First-principles data

Q: What does PET-OMat-S (machine-learned potential) give for Ti2Ir2Co2CdGa (P-4m2, no. 115)?
A: The VRH shear modulus G is 54.48 GPa, the Young's modulus E in the Hill approximation is 149.1 GPa, the stiffness matrix element C11 is 276.8 GPa, the stiffness matrix element C12 is 103.0 GPa, the stiffness matrix element C13 is 181.4 GPa and the stiffness matrix element C33 is 212.8 GPa.

Task: estimate the MACE-MPA-0+D3(BJ) (machine-learned potential) result for Sr2CdPBi (Cmc2_1, no. 36).
Answer: VRH shear modulus G 22.06 GPa, Young's modulus E in the Hill approximation 55.94 GPa, Poisson's ratio (Hill) 0.268, polycrystalline longitudinal elastic wave velocity vl 3.425 km/s, polycrystalline shear wave velocity 1.927 km/s and θD from the mean sound velocity 206.6 K

Task: estimate the PET-OMat-S (machine-learned potential) result for AgCu4S4 (P-3m1, no. 164).
Answer: VRH shear modulus G 14.08 GPa, Young's modulus E in the Hill approximation 39.88 GPa, stiffness matrix element C11 135.4 GPa, stiffness matrix element C12 91.76 GPa, stiffness matrix element C13 43.91 GPa and stiffness matrix element C33 108.4 GPa

Q: What does PET-OMat-S (machine-learned potential) give for Ti2Pt3Rh3 (R-3m, no. 166)?
A: The VRH shear modulus G is 137.5 GPa, the Young's modulus E in the Hill approximation is 345.5 GPa, the stiffness matrix element C11 is 435.5 GPa, the stiffness matrix element C12 is 149.2 GPa, the stiffness matrix element C13 is 123.5 GPa and the stiffness matrix element C33 is 462.2 GPa.

Task: estimate the PET-OMat-S (machine-learned potential) result for Ti2IrRhCo2Al2 (P-4m2, no. 115).
Answer: VRH shear modulus G 73.90 GPa, Young's modulus E in the Hill approximation 195.9 GPa, stiffness matrix element C11 307.2 GPa, stiffness matrix element C12 95.81 GPa, stiffness matrix element C13 157.6 GPa and stiffness matrix element C33 247.5 GPa

Q: What does MACE-MPA-0 (machine-learned potential) give for FeCo3Pt3 (Cm, no. 8)?
A: The VRH shear modulus G is 93.00 GPa, the Young's modulus E in the Hill approximation is 244.6 GPa, the Poisson's ratio (Hill) is 0.315, the polycrystalline longitudinal elastic wave velocity vl is 4.873 km/s, the polycrystalline shear wave velocity is 2.533 km/s and the θD from the mean sound velocity is 355.4 K.

Q: What does MACE-MPA-0 (machine-learned potential) give for AlInPSb (Pm, no. 6)?
A: The VRH shear modulus G is 24.99 GPa, the Young's modulus E in the Hill approximation is 65.57 GPa, the Poisson's ratio (Hill) is 0.312, the empirical-model Hv is 3.773 GPa, the polycrystalline longitudinal elastic wave velocity vl is 4.538 km/s and the polycrystalline shear wave velocity is 2.372 km/s.

Task: estimate the MACE-MPA-0 (machine-learned potential) result for TiW2TaC4 (C2/m, no. 12).
Answer: VRH shear modulus G 153.9 GPa, Young's modulus E in the Hill approximation 394.7 GPa, Poisson's ratio (Hill) 0.283, polycrystalline longitudinal elastic wave velocity vl 6.324 km/s, polycrystalline shear wave velocity 3.481 km/s and θD from the mean sound velocity 526.9 K

Task: estimate the PBEsol result for AgIn2AsSe2 (I-4m2, no. 119).
Answer: VRH shear modulus G 17.34 GPa, Young's modulus E in the Hill approximation 47.03 GPa, stiffness matrix element C11 84.48 GPa, stiffness matrix element C12 32.30 GPa, stiffness matrix element C13 46.75 GPa and stiffness matrix element C33 68.48 GPa

Q: What does PET-OMat-S (machine-learned potential) give for TiAg (P4/mmm, no. 123)?
A: The VRH shear modulus G is 32.07 GPa, the Young's modulus E in the Hill approximation is 87.12 GPa, the stiffness matrix element C11 is 121.2 GPa, the stiffness matrix element C12 is 90.87 GPa, the stiffness matrix element C13 is 88.28 GPa and the stiffness matrix element C33 is 150.5 GPa.

Task: estimate the LDA result for SbNO (I2_12_12_1, no. 24).
Answer: VRH shear modulus G 8.62 GPa, Young's modulus E in the Hill approximation 22.85 GPa, Poisson's ratio (Hill) 0.326, polycrystalline longitudinal elastic wave velocity vl 2.769 km/s, polycrystalline shear wave velocity 1.407 km/s and θD from the mean sound velocity 175.0 K

Q: What does rev-vdW-DF2 give for ordered WS0.5Se1.5 (P3m1, no. 156)?
A: The VRH shear modulus G is 39.47 GPa, the Young's modulus E in the Hill approximation is 94.82 GPa, the stiffness matrix element C11 is 204.3 GPa, the stiffness matrix element C12 is 41.40 GPa and the stiffness matrix element C13 is 11.33 GPa.

Task: estimate the MACE-MPA-0 (machine-learned potential) result for HfTa2CrC4 (C2/m).
Answer: VRH shear modulus G 186.3 GPa, Young's modulus E in the Hill approximation 460.8 GPa, Poisson's ratio (Hill) 0.236, polycrystalline longitudinal elastic wave velocity vl 6.643 km/s, polycrystalline shear wave velocity 3.904 km/s and θD from the mean sound velocity 581.5 K

Task: estimate the MACE-MPA-0 (machine-learned potential) result for Al8PAs3Sb4 (C2, no. 5).
Answer: VRH shear modulus G 30.39 GPa, Young's modulus E in the Hill approximation 78.61 GPa, Poisson's ratio (Hill) 0.293, empirical-model Hv 4.590 GPa, polycrystalline longitudinal elastic wave velocity vl 5.194 km/s and polycrystalline shear wave velocity 2.809 km/s

Task: estimate the vdW-DF-cx result for PoBiBr (P3m1, no. 156).
Answer: VRH shear modulus G 16.40 GPa, Young's modulus E in the Hill approximation 42.18 GPa, stiffness matrix element C11 60.40 GPa, stiffness matrix element C12 18.53 GPa and stiffness matrix element C13 24.18 GPa

Q: What does PET-OMat-S (machine-learned potential) give for K2PbHfSe4 (P2/m, no. 10)?
A: The VRH shear modulus G is 21.14 GPa, the Young's modulus E in the Hill approximation is 52.51 GPa, the Poisson's ratio (Hill) is 0.242, the polycrystalline longitudinal elastic wave velocity vl is 3.369 km/s, the polycrystalline shear wave velocity is 1.965 km/s and the θD from the mean sound velocity is 209.8 K.

Task: estimate the PET-OMat-S (machine-learned potential) result for CoNi3Ge2 (P3m1, no. 156).
Answer: VRH shear modulus G 47.76 GPa, Young's modulus E in the Hill approximation 131.6 GPa, stiffness matrix element C11 281.6 GPa, stiffness matrix element C12 197.2 GPa, stiffness matrix element C13 101.8 GPa and stiffness matrix element C33 271.6 GPa

Task: estimate the CHGNet 0.3.0 (machine-learned potential) result for Sc2NiGaO6 (R3).
Answer: VRH shear modulus G 46.38 GPa, Young's modulus E in the Hill approximation 119.9 GPa, stiffness matrix element C11 199.4 GPa, stiffness matrix element C12 95.51 GPa, stiffness matrix element C13 54.81 GPa and stiffness matrix element C33 112.0 GPa

Task: estimate the MACE-MPA-0 (machine-learned potential) result for LaMnIrP2 (F222, no. 22).
Answer: VRH shear modulus G 45.23 GPa, Young's modulus E in the Hill approximation 115.1 GPa, Poisson's ratio (Hill) 0.272, polycrystalline longitudinal elastic wave velocity vl 4.024 km/s, polycrystalline shear wave velocity 2.252 km/s and θD from the mean sound velocity 292.1 K

Task: estimate the SevenNet-0 (machine-learned potential) result for EuAgTeF (P4/nmm, no. 129).
Answer: VRH shear modulus G 17.27 GPa, Young's modulus E in the Hill approximation 46.76 GPa, stiffness matrix element C11 80.15 GPa, stiffness matrix element C12 38.00 GPa, stiffness matrix element C13 44.44 GPa and stiffness matrix element C33 67.06 GPa

Task: estimate the PET-OMat-S (machine-learned potential) result for BaPdNiAl5 (Imm2).
Answer: VRH shear modulus G 40.75 GPa, Young's modulus E in the Hill approximation 101.3 GPa, Poisson's ratio (Hill) 0.243, polycrystalline longitudinal elastic wave velocity vl 5.067 km/s, polycrystalline shear wave velocity 2.953 km/s and θD from the mean sound velocity 362.8 K

Task: estimate the PBEsol result for Mg2AgF5 (Cmcm, no. 63).
Answer: VRH shear modulus G 26.73 GPa, Young's modulus E in the Hill approximation 71.48 GPa, Poisson's ratio (Hill) 0.337, polycrystalline longitudinal elastic wave velocity vl 5.096 km/s and polycrystalline shear wave velocity 2.527 km/s

Task: estimate the SevenNet-0 (machine-learned potential) result for RuCoAg2Al6 (P3m1, no. 156) (cell parameters taken from RuCoCu2Al6).
Answer: VRH shear modulus G 43.95 GPa, Young's modulus E in the Hill approximation 123.2 GPa, stiffness matrix element C11 265.5 GPa, stiffness matrix element C12 188.6 GPa, stiffness matrix element C13 159.8 GPa and stiffness matrix element C33 340.5 GPa

Task: estimate the MACE-MPA-0 (machine-learned potential) result for ordered Fe3Sn0.5Si0.5 (P4/mmm, no. 123).
Answer: VRH shear modulus G 66.33 GPa, Young's modulus E in the Hill approximation 177.3 GPa, stiffness matrix element C11 294.9 GPa, stiffness matrix element C12 83.32 GPa, stiffness matrix element C13 164.0 GPa and stiffness matrix element C33 217.9 GPa

Task: estimate the MACE-MPA-0 (machine-learned potential) result for CrAuPd6 (P4/mmm) (remark: not the ground state).
Answer: VRH shear modulus G 53.47 GPa, Young's modulus E in the Hill approximation 142.7 GPa, stiffness matrix element C11 231.6 GPa, stiffness matrix element C12 78.59 GPa, stiffness matrix element C13 125.0 GPa and stiffness matrix element C33 172.1 GPa

Q: What does HSE06 give for Ni4AgGa (Cmmm, no. 65)?
A: The VRH shear modulus G is 48.38 GPa, the Young's modulus E in the Hill approximation is 132.6 GPa, the Poisson's ratio (Hill) is 0.370, the polycrystalline longitudinal elastic wave velocity vl is 4.988 km/s, the polycrystalline shear wave velocity is 2.263 km/s and the θD from the mean sound velocity is 331.0 K.

Q: What does r2SCAN give for LuWN3 (R3c, no. 161)?
A: The VRH shear modulus G is 40.56 GPa, the Young's modulus E in the Hill approximation is 113.3 GPa, the stiffness matrix element C11 is 388.0 GPa, the stiffness matrix element C12 is 184.6 GPa and the stiffness matrix element C13 is 103.8 GPa.

Q: What does MACE-MPA-0 (machine-learned potential) give for TaNb2Ni2Al7 (Cm, no. 8)?
A: The VRH shear modulus G is 75.80 GPa, the Young's modulus E in the Hill approximation is 196.2 GPa, the Poisson's ratio (Hill) is 0.294, the polycrystalline longitudinal elastic wave velocity vl is 6.491 km/s, the polycrystalline shear wave velocity is 3.504 km/s and the θD from the mean sound velocity is 471.3 K.

Q: What does MACE-MPA-0 (machine-learned potential) give for Ta2MoCo9 (R3m, no. 160)?
A: The VRH shear modulus G is 108.6 GPa, the Young's modulus E in the Hill approximation is 281.9 GPa, the stiffness matrix element C11 is 395.6 GPa, the stiffness matrix element C12 is 169.4 GPa, the stiffness matrix element C13 is 138.6 GPa and the stiffness matrix element C33 is 407.6 GPa.

Q: What does PET-OMAD-S (machine-learned potential) give for Ga3Al3As4Sb2 (P3m1, no. 156)?
A: The VRH shear modulus G is 32.95 GPa, the Young's modulus E in the Hill approximation is 83.16 GPa, the stiffness matrix element C11 is 105.3 GPa, the stiffness matrix element C12 is 34.87 GPa, the stiffness matrix element C13 is 31.15 GPa and the stiffness matrix element C33 is 119.1 GPa.

Q: What does r2SCAN give for MgCdC2O6 (R-3, no. 148) (cell parameters taken from MgFeC2O6)?
A: The VRH shear modulus G is 63.18 GPa, the Young's modulus E in the Hill approximation is 169.0 GPa, the stiffness matrix element C11 is 331.8 GPa, the stiffness matrix element C12 is 147.9 GPa and the stiffness matrix element C13 is 130.3 GPa.

Task: estimate the MACE-MPA-0 (machine-learned potential) result for ordered Cs0.5K1.5S (Fmmm, no. 69).
Answer: VRH shear modulus G 7.87 GPa, Young's modulus E in the Hill approximation 20.34 GPa, maximum phonon frequency at Γ (simulation cell) 180.1 cm⁻¹, ΔE relative to the P-4m2 configuration -0.394 meV per atom, Poisson's ratio (Hill) 0.292 and polycrystalline longitudinal elastic wave velocity vl 3.422 km/s